First-principles data

Within SevenNet-0 (machine-learned potential), Cu2Zn3O5 in R3m, #160 is found to have an incompressibility of 127 GPa.
Within DFT-PBEsol, CdMg3O4 in P-4m2 is found to have an incompressibility of 115 GPa.
Within rVV10, TeP2O6F2 in P-3, #147 is found to have an incompressibility of 24 GPa.
MgHg3Se3Te in Pmm2 was studied in DFT-PBEsol, where its incompressibility equals 47 GPa.
NbVNi2 in Imma was studied in DFT-PBEsol, where its incompressibility equals 213 GPa.
Mg2PbZnSe4 in I-42m, #121 was studied in DFT (LDA), where its incompressibility equals 46 GPa.
MgLuNO in Pmma was studied in DFT-HSE06, where its incompressibility equals 136 GPa.
Y3Al in Pm-3m, #221 was studied in PET-OMAD-S (machine-learned potential), where its incompressibility equals 49 GPa.
Within PET-OMat-S (machine-learned potential), ordered Cd0.2Hg0.8Te in Imm2, #44 is found to have an incompressibility of 34 GPa.
Within DFT-PBEsol, TaNbCu3Al3 in P4mm, #99 is found to have an incompressibility of 147 GPa.
CsHgF in P4/nmm, #129 was studied in PET-MAD-S 1.6 (machine-learned potential), where its incompressibility equals 19 GPa.
ordered In0.25Ga0.75Sb in R3m, #160 was studied in DFT (LDA), where its incompressibility equals 52 GPa.